[PBE] RbF (rubidium fluoride) (#194), neutral vacancy on the F sublattice (V_F), 32-atom cell (remark: doubtful: the moment doesn't fit the electron count, so bands are partly filled on this k-mesh): cell spin magnetic moment = 0.890 μ_B, maximum site-projected spin moment = 0.016 μ_B